Computed values

Formula; Space group; Case; Functional; Remark; Result
cubic BiPtS; P213; -; HSE; -; DOS within ~0.4 eV of EF 0.360 states/eV per atom
monoclinic MnSc2Mg2S6 (110) surface; C2/m; 5.2 Å thin film; r²SCAN; -; conduction band minimum below the vacuum level 3.9 eV
orthorhombic CdK2CsF5; Immm; -; GGA-PBEsol; doubtful; hole effective mass (harmonic mean over directions) 1.864 m_0
rhombohedral CoFe4Mn2 (11-20) surface; R3m; 6.1 Å thin film; MEAM (force field); -; surface energy per unit area 2.1 J/m²
hexagonal NiPdCo2 (11-20) surface; P-6m2; 7.7 Å thin film; rMS-RPBEl; doubtful: it includes the strain energy of another functional's geometry; surface energy per unit area 1.8 J/m²
monoclinic Co3Zr2Si4; P21/c; substitutional Nb impurity at the Zr site (NbZr), on 1 of 8 sublattice sites; HSE; -; DOS within ~0.4 eV of EF 0.334 states/eV per atom
Sc5HfN6; C2/m; (010) surface, 14.2 Å film; BEEF-vdW; doubtful: it includes the strain energy of another functional's geometry; surface energy per unit area 2.7 J/m²
Ba2Sr3Ca4; C2/m; neutral Sr vacancy (next to 3 Ba, 7 Ca and 2 Sr), 36-atom cell; r²SCAN; -; DOS within ~0.4 eV of EF 1.321 states/eV per atom